Simulation summary

* C (space group Fd-3m), Cd on C's site, charge +1, spin 3/2, about Td symmetry, nucleus: C with 3 C at 1.49 Å and 1 Cd at 1.92 Å, with the most spin, mean of 4 alike: PBEsol on HSE06 geometries carbon-13 contact hyperfine coupling 9.97 MHz, ¹³C anisotropic hyperfine parameter b (A∥ = a + 2b) 15.0 MHz, net unpaired spin inside the atomic Voronoi polyhedron 0.375 electrons
* 4H-silicon carbide, substitutional vanadium on the Si site paired with a vacant C site, 4H polytype, charge +1, spin 1, on the hexagonal site of C and the hexagonal site of Si, about C3v symmetry, nucleus: C with 4 Si at 1.86 to 1.91 Å, 3.48 Å from the atom with the most spin, mean of 6 alike: PBEsol on HSE06 geometries carbon-13 contact hyperfine coupling 3.29 MHz, ¹³C anisotropic hyperfine parameter b (A∥ = a + 2b) 1.58 MHz, net unpaired spin inside the atomic Voronoi polyhedron 0.028 electrons
* β-Ga2O3 (space group C2/m), C on O's site next to Fe on Ga's site, charge +3, spin 2, on the Ga site with 6 O at a mean 2.00 Å and the O site with 3 Ga at a mean 1.87 Å, about Cs symmetry, nucleus: C with 3 O at 1.29 Å and 1 Fe at 2.49 Å, part of the defect, 2.49 Å from the atom with the most spin: DD-PBE0 on HSE06 geometries carbon-13 contact hyperfine coupling -0.67 MHz, ¹³C anisotropic hyperfine parameter b (A∥ = a + 2b) 0.95 MHz, net unpaired spin inside the atomic Voronoi polyhedron -0.001 electrons